Task: estimate the DFT-HSE06 result for a neutral Sb vacancy in Ga4PAs2Sb (space group Amm2) (32-atom cell) (remark: doubtful: the result may have an error that comes from the set-up or the analysis).
Answer: largest spin moment on one atom 0.038 μB